FeB-type LaSi by DFT (r2SCAN) -> enthalpy of formation -0.80 eV atom⁻¹; vs lab value: formation enthalpy -130 kJ/mol (298 K)
B3 AlSb, (110) face, 4.4 Å film by RPBE -> IP 5.08 eV; vs lab value: ionisation energy 5.22 eV (single crystal, (110) face, 2e+17 carriers per cm³, 300 K, p-type, photoemission threshold)